Computed values

Compound, Space group, System, Functional, Remark, Surface energy per unit area [J/m2]
VRhGe(311) surface, No. 216, -, r2SCAN+rVV10, may be polar, 2.37
Mg₃Al₃B₁₀O(0001) surface, No. 160, -, r2SCAN, -, 1.89
PbHfO₃(110) surface, No. 55, -, r2SCAN, -, 1.07
LaPt₄Ag(210) surface, No. 216, -, r2SCAN, -, 1.63
Y₃NiRh₂(120) surface, No. 62, spin polarization neglected, r2SCAN, -, 1.30
V₂BeSi₃(021) surface, No. 20, -, r2SCAN, -, 2.29
Li10Au3Zn4GaAl2As10, C222, (051) surface, r2SCAN, -, 0.55
LiCuPo(331) surface, No. 216, -, r2SCAN, -, 0.51